First-principles data

NdSiSe3 (P21/c) by r2SCAN+rVV10 => mass density 5.39 g/cc, E_compound − E_competing phases -32 meV atom⁻¹
YBiSe3 (R3m) by HSE => theoretical Eg (direct) 1.57 eV
Sb4Se2S (R-3m) by r2SCAN+D4 => total magnetic moment per atom 0.00 μ_B/atom
CdBiAs (P1) by Meep, on r2SCAN => polarization extinction ratio (PER) of the wire grid at 193 nm 7.9 dB, wire-grid transmission for the passed polarisation at 193 nm 25 %